Rb<sub>3</sub>Tl<sub>3</sub>PbO<sub>8</sub> [#166]; r2SCAN meta-GGA; effective hole mass parallel to the ab plane: 2.2 mₑ; m<sub>h</sub>* (∥ c): 7.4 mₑ
C<sub>14</sub>H<sub>28</sub>Cu<sub>2</sub>O<sub>20</sub> [#2]; r²SCAN+rVV10; m<sub>h</sub>* (∥ c): 2.6 mₑ